* cubic Co [Fm$\bar{3}$m], complex formed by two interstitial carbon atoms, supercell of 108 sites, d(C–C) = 4.33 Å, no host neighbors in common, CN(C–Co) = 6 each: r²SCAN μ(C) 0.14 μ_B